Calculated properties

- HgPbS in P2₁/m, temperature: 600, bands: hse06, doping: 20: Boltzmann transport at a constant relaxation time (r2SCAN's bands fitted to HSE06's, with spin-orbit coupling) Seebeck coefficient at 600 K and a hole concentration of 10²⁰ cm⁻³ in the constant relaxation time approximation 173 uV/K, conductivity effective mass at a hole concentration of 10²⁰ cm⁻³ and 600 K 0.27 mₑ, p-type Nv*K* at 600 K and a carrier density of 10²⁰ cm⁻³ 5.3, maximum p-type power factor at 600 K (τ = 10 fs) 31.4 μW/(cm K²), doping-optimized p-type power factor along the most favorable axis at 600 K for a 10 fs scattering time 67.7 μW/(cm K²), p-type PF_best/PF_worst at 600 K and the optimal doping for the best axis 7.3
- YAs in P6̄m2: Boltzmann transport at a constant relaxation time (r2SCAN's bands fitted to HSE06's, with spin-orbit coupling) Seebeck coefficient at 600 K and a hole concentration of 10²⁰ cm⁻³ in the constant relaxation time approximation 50 uV/K, peak σS² along the most favorable axis relative to σS² along the least favorable axis at equal n-type doping (600 K) 1.0, n-type Nv*K* at 600 K and a carrier density of 10²⁰ cm⁻³ 10.8, p-type Nv*K* at 600 K and a carrier density of 10²⁰ cm⁻³ 3.0
- YSb in P6̄m2: Boltzmann transport at a constant relaxation time (r2SCAN's bands fitted to HSE06's, with spin-orbit coupling) Seebeck coefficient at 600 K and a hole concentration of 10²⁰ cm⁻³ in the constant relaxation time approximation 54 uV/K, peak σS² along the most favorable axis relative to σS² along the least favorable axis at equal n-type doping (600 K) 1.9, n-type Nv*K* at 600 K and a carrier density of 10²⁰ cm⁻³ 10.4, p-type Nv*K* at 600 K and a carrier density of 10²⁰ cm⁻³ 4.8
- CrSi₂ in I4/mmm: Boltzmann transport at a constant relaxation time (r2SCAN's bands fitted to HSE06's, with spin-orbit coupling) Seebeck coefficient at 600 K and a hole concentration of 10²⁰ cm⁻³ in the constant relaxation time approximation 132 uV/K, p-type PF_best/PF_worst at 600 K and the optimal doping for the best axis 32.2, n-type Nv*K* at 600 K and a carrier density of 10²⁰ cm⁻³ 1.4, p-type Nv*K* at 600 K and a carrier density of 10²⁰ cm⁻³ 2.9
- HfTe in P6̄m2: Boltzmann transport at a constant relaxation time (r2SCAN's bands fitted to HSE06's, with spin-orbit coupling) Seebeck coefficient at 600 K and a hole concentration of 10²⁰ cm⁻³ in the constant relaxation time approximation 54 uV/K, peak σS² along the most favorable axis relative to σS² along the least favorable axis at equal n-type doping (600 K) 1.1, n-type Nv*K* at 600 K and a carrier density of 10²⁰ cm⁻³ 11.2, p-type Nv*K* at 600 K and a carrier density of 10²⁰ cm⁻³ 2.7